| Crystal | Functional | Remark | Refractive index at 633 nm |
|---|---|---|---|
| a-Zn-Ga-In-O (cation ratio Zn:Ga:In = 59:27:14) | r2SCAN with HSE06's shift | a learned potential made the glass | 2.027 |
| a-Si0.417C0.583:H (40 at.% H, density 1.999 g/cm³) | r2SCAN with HSE06's shift | a learned potential made the glass; this method failed a lab check: refractive index | 2.115 |